transition-state theory on HSE06-D3(BJ)//r2SCAN+rVV10 predicts that MoCl5 adsorbed on a full inhibitor layer of (dimethylamino)trimethylsilane (bound by SiMe3(NMe2) + H* → SiC3H9* + C2H7N; 2.8 per nm²), less one molecule per cell, on amorphous SiO2 surface bearing 4.1 OH groups per nm² (1.45 nm² periodic slab model) (remark: not checked against measurements; one patch of a glass that a learned potential made; the slab has a lower form; with estimated vibrations) has an Arrhenius activation energy for molecular desorption (400 °C) of 0.67 eV, a log10 of the rate coefficient for molecular desorption in s⁻¹ at 250 °C of 10.1, a log10 of the rate coefficient for molecular desorption in s⁻¹ at 400 °C of 11.6 and a log10 of the rate coefficient for molecular desorption in s⁻¹ at 550 °C of 12.5.